We ran DFT-LDA on the (110) surface of rock-salt TaC [Fm-3m] (9.4 Å film) and found that its electronic DOS in a window of about ±0.2 eV centered on the Fermi energy is 0.372 states/eV per atom.

When the (11-20) surface of YAlO3 [R-3c] (10.5 Å film) is calculated with GGA-PBEsol, the calculated minimum direct band gap is 4.082 eV.

When ordered In$_{0.4}$Ga$_{0.4}$Al$_{0.2}$P [Cm] is calculated with HSE06@PBE, the calculated width of the largest electronic gap close to E$_F$ is 1.738 eV and the calculated energy gap between occupied and unoccupied states is 1.738 eV.

We ran GGA-PBEsol on the (11-20) surface of InGaS3 [R3c] (12.7 Å film) and found that its ionization potential is 6.61 eV.

When Sn4Si3GeO16 [Pmm2] is calculated with rigid-ion Morse (force field), the ω$_{max}$(Γ) of the simulation cell is 983.7 cm⁻¹.

We ran GGA-PBE on the (11-20) surface of Ge3C [P3m1] (5.5 Å film) (remark: doubtful) and found that its electronic DOS in a window of about ±0.2 eV centered on the Fermi energy is 0.129 states/eV per atom.

When the (100) surface of monoclinic TaMoGe2Si2 [C2/m] (8.1 Å slab) is calculated with GGA-PBE (remark: doubtful: it includes the strain energy of another functional's geometry), the surface formation energy is 1.66 J/m².

We ran PET-MAD-S 1.6 (machine-learned potential) on the (001) facet of NaCl-type rubidium bromide (13.6 Å film) and found that its surface formation energy is 0.13 J/m².

When the (010) facet of MnCd$_2$S$_3$ [Imm2] (18.1 Å film) is calculated with GGA-PBEsol, the average nearest-neighbour interatomic distance is 2.413 Å, the vertical distance between the film's topmost and bottommost nuclei is 16.29 Å and the shortest interatomic distance is 2.345 Å.

When the (11-20) facet of wurtzite magnesium selenide (6.3 Å film) is calculated with HSE06@PBE, the ionization potential is 6.68 eV.

When the neutral point defect v$_{Ti}$ in δ-titanium(III) nitride (32-atom cell, Ti-rich) is calculated with TPSS (remark: doubtful: it includes the strain energy of another functional's geometry), the formation enthalpy is 3.64 eV.

We ran GGA-PBEsol on AuAgMg$_2$ [Fm-3m] and found that its mass density is 8.450 g/cm3, its average nearest-neighbour interatomic distance is 2.825 Å, its a-axis lattice constant is 6.525 Å, its average distance from Ag to its 8 nearest neighbors is 2.825 Å and its average distance from Au to its 8 nearest neighbors is 2.825 Å.

We ran PBE0@PBE on the (010) surface of HfSnS4 [Pc] (18.9 Å film) and found that its calculated minimum direct band gap is 1.887 eV.

We ran GGA-PBEsol on the (10-10) facet of MoBaS$_3$ [P6$_3$/mmc] (5.8 Å film) and found that its calculated band-gap energy is 0.00 eV.

We ran DFT-LDA on the point defect Sc$_{Hf}$ in Ni$_2$HfSi$_2$ [I4/mmm] (1 in 5) and found that its electronic DOS in a window of about ±0.4 eV centered on the Fermi energy is 0.557 states/eV per atom.

When Sn$_3$S$_2$Se$_4$ [C2/m] is calculated with PBE+D3(BJ), the mean atomic volume is 24.6 Å³/atom.

We ran HSE03 on the (001) surface of PbCl2-type ThS2 [Pnma] (12.8 Å film) and found that its electron affinity χ is 3.31 eV.

We ran GGA-PBE on Re2MoO9 [Cmmm] (remark: doubtful) and found that its electronic DOS in a window of about ±0.4 eV centered on the Fermi energy is 0.312 states/eV per atom.

We ran DFT-LDA on titanium diantimonide [I4/mcm] (remark: doubtful: it includes the strain energy of another functional's geometry) and found that its E$_f$ is -0.44 eV atom⁻¹.

When RuGeS [Pmn2$_1$] is calculated with PBE0@PBE, the calculated band-gap energy is 1.91 eV.

When ordered AlP$_{0.25}$Sb$_{0.25}$As$_{0.5}$ [Cm] is calculated with PBE+D3, the mean atomic volume is 23.9 Å³/atom.

When the (100) facet of Pt$_3$Ti$_3$Ge$_2$Si [I-4m2] (8.4 Å film) is calculated with GGA-PBE (remark: doubtful: the gap is so narrow that the bands may be crossed or inverted), the calculated minimum direct band gap is 0.079 eV.

When the (111) facet of bcc elemental potassium (12.2 Å film) is calculated with PBE+D2 (remark: doubtful: it includes the strain energy of another functional's geometry), the surface formation energy is 0.15 J/m². Measurements on K (bcc, Im-3m) find a mean surface energy of 0.149 J/m².

We ran GGA-PBEsol on the neutral point defect v$_{As}$ in Mo$_5$As$_4$ [I4/m] (27-atom cell, Mo-rich) and found that its formation enthalpy is 2.38 eV.